Simulation summary

Compound & Method & Remark & Defect segregation energy with respect to bulk TiN (negative = bound) [eV] \\
\hline
diffusion of the interstitial H along the Σ5 (310)[001] symmetric tilt grain boundary in rock-salt TiN & RPBE & not checked against measurements & -2.32 \\